{"formula": "monoclinic Cu₂InTe₃", "sg": "Cc, #9", "xc": "r²SCAN+rVV10", "G-modulus [GPa]": 17, "Young's modulus (Y) [GPa]": 47}